* SnRhIrLaP (P4/nmm, #129), neutral V_La center, cell size N_atoms = 30: vdW-DF-cx density of states within about 0.4 eV of the Fermi energy 0.520 states/eV per atom